Simulation summary

MS1 predicts that the (010) surface of PdGa3Sn in P21/m (7.8 Å film) has a near-Fermi-level density of states (DOS, window half-width ≈ 0.2 eV) of 0.281 states/eV per atom.